Computed values

r2SCAN+rVV10 predicts that Tl$_2$(OH)Br (P2$_1$/m, monoclinic) has a H quadrupolar coupling constant C$_Q$ (absolute value) of 0.292 MHz, a H NQR frequency ν$_{NQR}$ (highest line) of 0.220 MHz, a principal EFG component V$_{zz}$ at the Br site of -4.63 ×10²¹ V/m², a Br-site field-gradient asymmetry parameter of 0.91, a Br quadrupolar coupling constant C$_Q$ (absolute value) of 34.6 MHz and a Br NQR frequency ν$_{NQR}$ (highest line) of 19.5 MHz.
r2SCAN gives VCrGe (Pnma, orthorhombic) a Cr quadrupolar coupling constant C$_Q$ (absolute value) of 10.5 MHz, a Cr NQR frequency ν$_{NQR}$ (highest line) of 5.40 MHz, a principal EFG component V$_{zz}$ at the Ge site of 6.30 ×10²¹ V/m², a Ge-site field-gradient asymmetry parameter of 0.58, a Ge quadrupolar coupling constant C$_Q$ (absolute value) of 29.9 MHz and a Ge NQR frequency ν$_{NQR}$ (highest line) of 4.84 MHz.
r2SCAN predicts that stannite-type Cu$_2$MnSnS$_4$ has a Mn quadrupolar coupling constant C$_Q$ (absolute value) of 7.03 MHz, a Mn NQR frequency ν$_{NQR}$ (highest line) of 2.11 MHz, a principal EFG component V$_{zz}$ at the Sn site of 0.085 ×10²¹ V/m², a Sn-site field-gradient asymmetry parameter of 0.82, a principal EFG component V$_{zz}$ at the S site of 11.3 ×10²¹ V/m² and a S-site field-gradient asymmetry parameter of 0.04.
r2SCAN predicts that InAlMoO6 (P42nm) has an Al quadrupolar coupling constant C$_Q$ (absolute value) of 1.63 MHz, an Al NQR frequency ν$_{NQR}$ (highest line) of 0.436 MHz, a principal EFG component V$_{zz}$ at the Mo site of -1.68 ×10²¹ V/m², a Mo-site field-gradient asymmetry parameter of 0.06, a Mo quadrupolar coupling constant C$_Q$ (absolute value) of 0.893 MHz and a Mo NQR frequency ν$_{NQR}$ (highest line) of 0.268 MHz.
r2SCAN gives Ag$_9$GaAl$_2$ (P4/mmm, tetragonal) an Al quadrupolar coupling constant C$_Q$ (absolute value) of 0.327 MHz and an Al NQR frequency ν$_{NQR}$ (highest line) of 0.098 MHz.
r2SCAN predicts that LaGa$_2$Al (C2/m, monoclinic) has an Al quadrupolar coupling constant C$_Q$ (absolute value) of 3.05 MHz and an Al NQR frequency ν$_{NQR}$ (highest line) of 0.915 MHz.
r2SCAN predicts that ZrCoAs (Pnma) has a Co quadrupolar coupling constant C$_Q$ (absolute value) of 16.8 MHz, a Co NQR frequency ν$_{NQR}$ (highest line) of 3.56 MHz, a principal EFG component V$_{zz}$ at the As site of 7.11 ×10²¹ V/m², an As-site field-gradient asymmetry parameter of 0.07, an As quadrupolar coupling constant C$_Q$ (absolute value) of 53.5 MHz and an As NQR frequency ν$_{NQR}$ (highest line) of 26.8 MHz.
r2SCAN predicts that Ca$_2$Rh$_3$Ir$_2$B$_4$ (Fmmm, orthorhombic) has a B quadrupolar coupling constant C$_Q$ (absolute value) of 1.00 MHz and a B NQR frequency ν$_{NQR}$ (highest line) of 0.534 MHz.
r2SCAN predicts that MgRuAl$_{11}$ (C2/m, monoclinic) has a Ru quadrupolar coupling constant C$_Q$ (absolute value) of 10.7 MHz and a Ru NQR frequency ν$_{NQR}$ (highest line) of 3.13 MHz.
r2SCAN gives NbPd$_2$Au$_6$ (C2/m, monoclinic) a Pd quadrupolar coupling constant C$_Q$ (absolute value) of 74.8 MHz and a Pd NQR frequency ν$_{NQR}$ (highest line) of 21.3 MHz.
r2SCAN+U+rVV10 gives TlMgMnCl6 (P-3) a Mn quadrupolar coupling constant C$_Q$ (absolute value) of 13.3 MHz and a Mn NQR frequency ν$_{NQR}$ (highest line) of 3.98 MHz.
r2SCAN+rVV10 gives AsBrCs4 (C2/c) a Br quadrupolar coupling constant C$_Q$ (absolute value) of 29.9 MHz and a Br NQR frequency ν$_{NQR}$ (highest line) of 15.1 MHz.
r2SCAN+rVV10 gives Tl$_2$PbCu$_2$Br$_6$ (C2/m, monoclinic) a Cu quadrupolar coupling constant C$_Q$ (absolute value) of 52.4 MHz and a Cu NQR frequency ν$_{NQR}$ (highest line) of 26.2 MHz.
r2SCAN gives ZnGeTeO$_6$ (P-31c, trigonal) an O quadrupolar coupling constant C$_Q$ (absolute value) of 7.49 MHz and an O NQR frequency ν$_{NQR}$ (highest line) of 2.12 MHz.
r2SCAN gives La2RuZnC (P4/mmm) a Ru quadrupolar coupling constant C$_Q$ (absolute value) of 307 MHz, a Ru NQR frequency ν$_{NQR}$ (highest line) of 92.2 MHz, a principal EFG component V$_{zz}$ at the Zn site of -2.27 ×10²¹ V/m², a Zn-site field-gradient asymmetry parameter of 0.00, a Zn quadrupolar coupling constant C$_Q$ (absolute value) of 6.70 MHz and a Zn NQR frequency ν$_{NQR}$ (highest line) of 2.01 MHz.
r2SCAN+rVV10 gives Cs$_2$PtBr$_2$F$_4$ (I4/mmm, tetragonal) a Br quadrupolar coupling constant C$_Q$ (absolute value) of 414 MHz, a Br NQR frequency ν$_{NQR}$ (highest line) of 207 MHz, a principal EFG component V$_{zz}$ at the F site of 21.0 ×10²¹ V/m² and a F-site field-gradient asymmetry parameter of 0.08.